DFT results

crystal; system; theory; vacuum-aligned lowest empty level of the slab after reaction and purge of any gaseous product [eV]
α-cristobalite SiO2(101) at a hydroxyl coverage of 4.9 nm⁻² (one OH per silanol Si); "reaction O-AlH2(NMe3)* + H2O → O-AlH(OH)(NMe3)* + H2 (co-reactant's ligand exchange; following O-H* + AlH3(NMe3) → O-AlH2(NMe3)* + H2; the grafted Al is bonded to one O of the surface), 1.63 nm² cell"; HSE06-D3(BJ)//r²SCAN+rVV10; -0.83